Simulation summary

CaPtCuSi2 (I-4m2, tetragonal); r²SCAN; ω_p 5.40 eV; RMS Fermi velocity 6.64 ×10⁵ m/s; ρλ 12.0 ×10⁻¹⁶ Ω m²; minimum plasma energy ħω_p 5.31 eV; maximum plasma frequency 5.59 eV; ρλ along the most favorable axis 11.6 ×10⁻¹⁶ Ω m²
SrPtAuAl5 (Imm2, orthorhombic); r²SCAN; average Sr Bader charge 1.39 e; average Pt Bader charge -4.26 e; average Au Bader charge -3.58 e; average Al Bader charge 1.29 e
Rh4Ge3As (Pm, monoclinic); r²SCAN; number of 4d electrons per rhodium atom in filled states 8.3; centroid of the occupied Rh 4d PDOS (E_F = 0) -2.78 eV; number of 4s electrons per germanium atom in filled states 1.4; centroid of the occupied Ge 4s PDOS (E_F = 0) -9.01 eV; number of 4p electrons per germanium atom in filled states 2.6; centroid of the occupied Ge 4p PDOS (E_F = 0) -3.74 eV
VCrIrSi (F-43m, cubic); r²SCAN; number of 3d electrons per vanadium atom in filled states 3.8; centroid of the occupied V 3d PDOS (E_F = 0) -2.87 eV; number of 3d electrons per chromium atom in filled states 5.5; centroid of the occupied Cr 3d PDOS (E_F = 0) -1.63 eV; number of 5d electrons per iridium atom in filled states 8.0; centroid of the occupied Ir 5d PDOS (E_F = 0) -4.51 eV
Gd4Ru6O19 (I23, cubic); HSE06; calculated VBM–CBM gap 0.21 eV
MgSnSe2 (R-3m, rhombohedral); r²SCAN; bulk modulus K 59 GPa
MnRh4Sn2 (R-3m, rhombohedral); r²SCAN; N_3d(E_F) of Mn in states/(eV·Mn atom) 0.24; N_4d(E_F) of Rh in states/(eV·Rh atom) 0.41; N_5s(E_F) of Sn in states/(eV·Sn atom) 0.038; N_5p(E_F) of Sn in states/(eV·Sn atom) 0.17
CaScPt2Zn2 (P-3m1, trigonal); r²SCAN; number of 3d electrons per scandium atom in filled states 1.9; centroid of the occupied Sc 3d PDOS (E_F = 0) -2.63 eV; number of 5d electrons per platinum atom in filled states 9.3; centroid of the occupied Pt 5d PDOS (E_F = 0) -3.29 eV; number of 3d electrons per zinc atom in filled states 10; centroid of the occupied Zn 3d PDOS (E_F = 0) -7.42 eV
CaZr2IrO8 (Cmmm, orthorhombic); r²SCAN; shear modulus of elasticity 74.8 GPa; modulus of elasticity in tension 198 GPa; Poisson's ratio 0.32; mass density 5.89 g/cc; bulk modulus under hydrostatic loading 183 GPa; A^U 2.3
Sr6SbAs2P (P21/c, monoclinic); r²SCAN+rVV10; effective mass of holes in the b direction 2.4 m_0; effective mass of holes at 13° to the bc-plane normal 3.1 m_0; effective hole mass along a direction tilted 13° from the c axis 3.3 m_0
C30H30N6O4 (P-1); r²SCAN+rVV10 shifted to the HSE06 gap; refractive index n for 589 nm light polarised at 15° to the c axis 0.30; 589 nm refractive index along an indicatrix axis inclined at 18° to a 1.25; refractive index at 589 nm for light polarized at 35° to b 2.07
Sc2Zr2Co2In5 (P2/m, monoclinic); r²SCAN; volume 20.3 A^3/atom
AgGa2Al3 (C2/m); r²SCAN; unscreened Drude plasma energy 8.63 eV; lowest unscreened intraband plasma energy over electric-field directions 8.03 eV; energy of the lowest-lying plasmon 14.51 eV; LSPR quality factor −ε′/ε″ (λ = 633 nm) 1.2; solar absorptance of an opaque sample 14 %; luminous transmittance of a 10 nm thick film 9 %
LiBaAs (P-6m2, hexagonal); r²SCAN+rVV10; Li–As nearest-neighbor distance 2.60 Å; Li–Ba nearest-neighbor distance 3.46 Å
Pb3MgCl8 (R-3m); r²SCAN+rVV10 shifted to the HSE06 gap; static refractive index n(0) 1.96; high-frequency dielectric constant ε_∞ 3.85; optical constant n at 589 nm 2.02; birefringence Δn at long wavelengths 0.106; birefringence value (Δn) at λ = 589 nm 0.116; Abbe number 24
C20H11NO2 (C2/c); r²SCAN + spin-orbit coupling; valence-band spin splitting 0.00 meV; coefficient α of the SOC-induced valence-band spin splitting 0.00 eV Å; magnitude of the conduction-band spin splitting 0.00 meV; CB spin-splitting coefficient α 0.00 eV Å
Tl2AgZnF6 (I4/mmm, tetragonal); r²SCAN; convex hull distance ΔE_hull 48 meV/atom; cohesive energy (E_coh) 3.35 eV/atom; mass density 7.48 g/cc; energy of formation including the spin-orbit interaction -1.929 eV/atom
RbTlClF (P3m1, trigonal); HSE06; calculated VBM–CBM gap 4.65 eV
BaGeP (P21/m); r²SCAN+rVV10; calculated VBM–CBM gap 0.00 eV
Rb4Ce3PuSe8 (R-3m, rhombohedral); r²SCAN+rVV10; number of 4p electrons per rubidium atom in filled states 6.0; occupied Rb 4p band center relative to the valence band maximum -11.68 eV; number of 5d electrons per cerium atom in filled states 1.7; number of 4f electrons per cerium atom in filled states 1.2; occupied Ce 4f band center relative to the valence band maximum -0.24 eV; number of 6d electrons per plutonium atom in filled states 2.0
La6Ge2SiSe3 (C2/m, monoclinic); r²SCAN+rVV10; CIELAB lightness L* 62; colour parameter a* 3; CIELAB b* -5; C* 6
MnRuIr6 (P-6m2, hexagonal); r²SCAN; magnetic moment per atom 0.00 Bohr magnetons per atom
Y3ScPd12 (P4/mmm, tetragonal); r²SCAN; R at λ = 450 nm 61 %; R at λ = 550 nm 52 %; R at λ = 633 nm 46 %; R at λ = 650 nm 45 %
Ag(IO3)2 (P21); r²SCAN; volume 15.8 A^3/atom